First-principles data

compound  space group  system  method  remark  result
inward diffusion of F at the Mo(111) surface  -  the most weakly bound atom of an adsorbed layer of 9.7 F atoms/nm² (5 per cell), with the others left on the surface, from its most stable site up to 2.15 Å deep to that 2.15 to 4.3 Å deep  BEEF-vdW + harmonic transition-state theory on rescaled rev-vdW-DF2 geometries and vibrations  not checked against measurements; metastable, as a structure with another adatom moved lies lower  log10 of the rate constant in s⁻¹ (200 °C) 9.2; log10 of the rate constant in s⁻¹ (300 °C) 9.8; log10 of the rate constant in s⁻¹ (400 °C) 10.3
gaseous Hf(NMe2)(OH)2  -  name: (dimethylamido)dihydroxohafnium  binary-encounter-Bethe (BEB) theory on G0W0 levels//ωB97X-D3(BJ)  not checked against measurements  total electron-impact ionization cross section at 8 eV 0.530 Å²; total electron-impact ionization cross section at 10 eV 1.29 Å²; total electron-impact ionization cross section at 12 eV 2.12 Å²; total electron-impact ionization cross section at 15 eV 4.18 Å²; total electron-impact ionization cross section at 20 eV 8.02 Å²; total electron-impact ionization cross section at 30 eV 13.2 Å²
AlN with dual cation substitution by Li (12.5%) and Hf (25%) in the layered-hexagonal (h-BN-type) phase, layers held planar  -  stress-free, one quasi-random Al30Hf12Li6N48 cell  r2SCAN+rVV10  -  effective coordination number of Al 4.4; mean bond length of Al 1.963 Å; effective coordination number of Li 4.7; mean bond length of Li 2.135 Å; effective coordination number of Hf 4.8; mean bond length of Hf 2.081 Å
aqueous [Rh(C2H3N3)(H2O)5]³⁺  -  octahedral, singlet, ligand bound by 1 ring N, protonated at ring N; ligand, in any protonation state: 1,2,4-triazole  B3LYP-D4/C-PCM with no outer waters  -  O-H bond length of the most positive H 0.976 Å; zero-point energy 507.0 kJ/mol; coordination number of Rh 6
monoclinic HfO₂  -  Hg_Hf, charge -1, spin 1/2, about C1 symmetry, nucleus: O with 3 Hf at 2.13 to 2.20 Å and 1 Hg at 2.36 Å, 2.66 Å from the atom with the most spin  PBEsol on HSE06 geometries  -  isotropic ¹⁷O hyperfine coupling a -14.2 MHz; axial ¹⁷O hyperfine coupling b (A∥ = a + 2b) -14.1 MHz; quadrupole coupling eQVzz/h of ¹⁷O -2.08 MHz; net spin on the atom (in its Voronoi cell) 0.090 electrons
ZnO  -  Na_Zn-Cu_Zn complex, charge -1, spin 1/2, about Cs symmetry, nucleus: Cu with 4 O at 1.86 to 2.00 Å, part of the defect and with the most spin  DD-PBE0 on HSE06 geometries  transition-metal guests' couplings missed their lab check; much of the isotropic part may be the PAW potential's error; the orbital term is left out, and may be large  isotropic ⁶³Cu hyperfine coupling a -193 MHz
a-GaZnO (Ga:Zn = 1:1)  -  O atom (neighbours Zn at 1.98 Å (which has 4 O), Zn at 1.98 Å (4 O), Zn at 2.01 Å (4 O), Zn at 2.03 Å (4 O); 2.69 Å from the defect) at an O vacancy (charge +2; the missing O was bonded to 1 Ga and 2 Zn; nearest metals Zn at 1.9 Å, Ga at 2.4 Å, Zn at 2.4 Å, Ga at 2.7 Å and Zn at 2.8 Å)  LAK ΔSCF on r2SCAN geometries  not checked against measurements; a learned potential made the glass; without the cell's charged background, about 0.2 eV higher per unit of positive charge  core-level O 1s binding-energy shift (relative to its element's mean in the defect-free film) -0.21 eV
gaseous Mn(CF3)(CO)5⁻  -  doublet, in loosely held pieces, anion of: pentacarbonyl(trifluoromethyl)manganese  ωB97X-D3(BJ)  -  shortest Mn-C distance 1.800 Å
gaseous TiCp(NMe2)3  -  name: (cyclopentadienyl)tris(dimethylamido)titanium  binary-encounter-Bethe (BEB) theory on G0W0 levels//ωB97X-D3(BJ)  not checked against measurements  total electron-impact ionization cross section at 8 eV 0.188 Å²; total electron-impact ionization cross section at 10 eV 1.71 Å²; total electron-impact ionization cross section at 12 eV 3.76 Å²; total electron-impact ionization cross section at 15 eV 8.23 Å²; total electron-impact ionization cross section at 20 eV 17.7 Å²; total electron-impact ionization cross section at 30 eV 31.2 Å²
TiN  Fm3̄m, No. 225  Ga diffusing interstitially  r2SCAN  -  Bader charge of Ga (in the lowest state) 1.32 e; magnetic moment of Ga (in the lowest state) 0 μB; relaxation volume (in the lowest state) 20.9 Å³; shortest Ga-N distance (in the lowest state) 1.87 Å; shortest Ga-Ti distance (in the lowest state) 2.28 Å
Si diffusion along the Σ11 (113)[1-10] symmetric tilt grain boundary in fcc Al  -  -  PBEsol  the same calculation in r2SCAN missed its lab check  energy of the substitutional Si above the most stable state of Si there 0.00 eV; energy of the pair of substitutional Si and a vacancy on Al sites above the most stable state of Si there 0.66 eV; energy of the Si interstitial or interstitialcy above the most stable state of Si there 1.00 eV
InAl3As4  P-43m  Au on Al's site, an ordered alloy, in the growth that favours it most, with chemical potentials relative to the elements of 0 eV for Au and -1.17 eV for Al  r2SCAN with HSE06 band edges  a lower state may be missing; not checked against measurements  formation energy with Fermi level at valence band top (charge +1) 1.27 eV; formation energy with Fermi level at valence band top (charge 0) 1.67 eV
reaction Si(OH)₃-OGa(OH)₂(H₂O) + H2O assisted by H₃PO₄ (aqueous Si–O cleavage, Ga silicate cluster model)  -  3 further explicit waters, etchant at 1 mol/L, associative path  ωB97M-V/C-PCM//B3LYP-D4  this method missed its lab check; includes the metal's uptake of water; the metal may hold too few waters; forms with a further bridge, which can be much lower, were left out  Gibbs energy of the first transition state relative to the separated reactants (Si-O forms and 2 H transfers, 25 °C) 47.9 kJ/mol; Gibbs energy of the intermediate relative to the separated reactants (adduct, 25 °C) 12.0 kJ/mol; Gibbs energy of the second transition state relative to the separated reactants (Si-O breaks, 25 °C) 30.7 kJ/mol
RuO₄ adsorbed on H-terminated Ge(100)-(2×1) with one H per dimer atom  -  coverage 0.78 per nm², reacted: split into GeRuO3H (with GeH from the surface, on Ge) and O (on Ge), 1 Ru-O bond opened  RPBE-D3//r2SCAN+rVV10  not checked against measurements; other products may be lower  reactive adsorption energy from the gas (negative if exothermic) -2.92 eV
α-cristobalite SiO₂(101) surface with 4.9 single silanol groups per nm²  -  surface O atom (bonded to H and Si, and to Co of the adsorbate; level with the adsorbate-free surface's top heavy atom) beside the adsorbed product of the step O-H* + Co(iPr-amd)2 → O-Co(iPr-amd)* + HiPr-amd (iPr-amd = N,N'-diisopropylacetamidinato), coverage 0.61 per nm²  r2SCAN on r2SCAN+rVV10 geometries  the product may have lower forms  Bader charge of O (ground state) -1.46 e; Bader charge of O (with the core hole, counting its charge) -0.90 e
InF3(01-12)  -  reaction In(PEt3)* + PEt3(g) → In(PEt3)2* at a top In atom (originally bonded to 6 F), 1.17 nm² cell  r2SCAN+rVV10  not checked against measurements; a state may be metastable; crowded by its periodic images  reaction energy of the ligand's uptake -0.23 eV
rhombohedral BaTiO₃  R3m, No. 160  Ta_Ti  HSE06  this method missed its lab check on levels  emission width at 300 K (hole capture at charge 0) 0.64 eV
amorphous MgAl2O4  -  one Ar atom, at one cell's lowest site, centred 2.42 Å from the nearest atom of the undisturbed glass, closest contact Ar to O 2.67 Å  rev-vdW-DF2 on r2SCAN+rVV10 geometries  not checked against measurements; a learned potential made the glass; bonds of the glass change  solution energy (from the free gas, negative if bound) 1.52 eV
Nb  Im-3m  Ir migration by the interstitial mechanism  r2SCAN  -  Bader charge of Ir (in the lowest state) -1.89 e; magnetic moment of Ir (in the lowest state) 0 μB; relaxation volume (in the lowest state) 24.7 Å³; shortest Ir-Nb distance (in the lowest state) 2.36 Å
GaSb  -  Sb_Ga, net spin 1 μB at charge +1 and 0 μB at charge 0  DD-r2SCAN  such values missed their lab check  relaxation energy (charge +1, from the geometry of charge 0) 0.06 eV; Huang Rhys factor (charge +1, from the geometry of charge 0) 5.1; effective phonon energy (charge +1, along the +1/0 configuration coordinate) 10 meV; relaxation energy (charge 0, from the geometry of charge +1) 0.05 eV; Huang Rhys factor (charge 0, from the geometry of charge +1) 4.7; effective phonon energy (charge 0, along the +1/0 configuration coordinate) 10 meV
t-Hf₀.₇₅Zr₀.₂₅O₂:Mg (P42/nmc) with 6.25% Mg on the cation sublattice and 3.12% charge-compensating V_O on the O sublattice  -  stress-free, one quasi-random Hf23Zr7Mg2O62 cell  PBEsol  not checked against measurements; the tetragonal cell is distorted, and is tetragonal only on average  shortest edge of the pseudocubic cell 5.066 Å; middle edge of the pseudocubic cell 5.066 Å; longest edge of the pseudocubic cell 5.135 Å
α-PbO₂-structured TiO₂ with 1 Ti replaced by B and 1 O replaced by F in a cell of 16 formula units  -  lowest arrangement found, stress-free  PBEsol  the same calculation in r2SCAN+rVV10 missed its lab check; the rutile cell can't hold a distortion that may lower it; these methods wrongly put other TiO2 phases below rutile; the α-PbO2-type cell's phonons weren't tested  energy relative to the rutile phase 2.4 meV per formula unit
β-Si₃N₄(0001) (NH₂: 6.0 nm⁻², NH: 6.0 nm⁻²)  -  band of the bend of CH bonded to two C (the 5th highest in wavenumber of 9 such; 2 modes per cell) at the reacting site after the step N-H* + SiPh(OMe)3 → N-SiPh(OMe)2* + MeOH, 1.5 nm² cell  rev-vdW-DF2  not checked against measurements; the product may have lower forms  infrared intensity (per cell, field normal to the surface) 0.2 km/mol
Cu(hfac)(cod)(ads) → Cu(cyclo[CCH₂CH₂CHCHCH₂CH₂CH])(hfac)(ads) + H(ads) on Al-terminated θ-CuAl₂(001) bearing 3.8 CH₃ per square nanometre  -  1.83 nm² cell, cod: 1,5-cyclooctadiene, hfac: hexafluoroacetylacetonate  optB88-vdW//rev-vdW-DF2  the same calculation in rev-vdW-DF2 missed its lab check on clean surfaces' barriers; the surface itself rearranges; a bond is so stretched that an adsorbate may be little more than its pieces; an adsorbed state may be short-lived; it may split as it lands; the search may have missed a lower arrangement of the layer; the barrier may be too low, as DFT didn't follow the whole path  activation barrier from the adsorbed reactant 1.40 eV
As_2O≡Ga• centre near the interface of Al₂O₃ on cation-terminated In₀.₅Ga₀.₅As(001)  -  0.5 Å into the In0.5Ga0.5As from interface 1, the upper cation-terminated (001) face of In0.5Ga0.5As against Al2O3, total charge 0, reaction: Ga-H + H′2 → Ga-H′ + HH′  HSE06  one path at one site in one model; not checked against measurements  energy of the initial state relative to the neutral passivated site alone and H2 in the gas 0.01 eV; energy of the transition state relative to the neutral passivated site alone and H2 in the gas 1.31 eV; energy of the final state relative to the neutral passivated site alone and H2 in the gas 0.07 eV
gaseous Pt(CH3S)Cl(CO)2  -  -  ωB97X-D3(BJ)  -  dipole moment 3.08 D
a-InGaO (In:Ga = 1:2)  -  O atom (bonded to 1 In and 2 Ga; 3.69 Å from the defect) at an O vacancy (charge 0; the missing O was bonded to 3 Ga; nearest metals Ga at 1.6 Å, Ga at 1.7 Å, Ga at 2.3 Å, Ga at 2.9 Å and Ga at 3.1 Å)  r2SCAN  not checked against measurements; a learned potential made the glass; with the core hole its sign may differ  initial-state O 1s binding-energy shift (relative to its element's mean in the defect-free film) -0.25 eV; initial-state O 1s binding-energy shift (relative to the same atom without the defect) 0.04 eV
Ir  Fm-3m  cleavage through a sheet of Li on Ir sites in the (111) plane, 3.91 Li per nm² or 1 per 4 primitive cells of the plane, neutral cell, cut between atomic planes 2.22 Å apart, with Li on the relaxed surface after cleaving  r2SCAN  -  Bader charge of Li 0.87 e; shortest Li-Ir distance 2.744 Å; height of Li above the outermost host atom 0.38 Å
a Si vacancy with added H near the interface of Si3N4 on Si(001)  -  1.2 Å into the Si from interface 1  r2SCAN  one site in one model; includes a wider rearrangement of the stack; its rebonding leaves an atom further out short of a bond; not checked against measurements  binding energy (positive if bound) relative to interstitial H 8.5 Å into the Si (Fermi level at the VBM of Si) 2.32 eV
OH-covered m-ZrO₂(001) with 7.5 nm⁻² bridge-bonded OH, after one-for-one Cl-for-OH exchange of 0.9 OH nm⁻²  -  1.07 nm² cell  HSE06//r2SCAN+rVV10  -  shift of the vacuum level from the unmodified surface (against the potential deep in the slab) 0.33 eV
amorphous indium gallium zinc oxide with an atomic ratio of In:Ga:Zn = 1:4:1  -  Zn atom (bonded to 5 O; 3.36 Å from the defect) at interstitial H (charge +1; as a hydroxyl; nearest metals Ga at 2.4 Å, Zn at 2.5 Å, In at 2.6 Å, In at 2.8 Å and Zn at 3.4 Å)  r2SCAN  not checked against measurements; a learned potential made the glass; without the cell's charged background, about 0.2 eV higher per unit of positive charge; with the core hole its sign may differ  initial-state Zn 1s binding-energy shift (relative to its element's mean in the defect-free film) 0.19 eV; initial-state Zn 1s binding-energy shift (relative to the same atom without the defect) 0.15 eV
gas-phase ion-pair formation e⁻ + AsCl2(SMe) → AsCl2⁻ + SMe⁺ (rearranged) + e⁻  -  -  PBE0-D3(BJ)//ωB97X-D3(BJ)  not checked against measurements; a ground state's spin is unsure  thermochemical threshold energy at 0 K 8.82 eV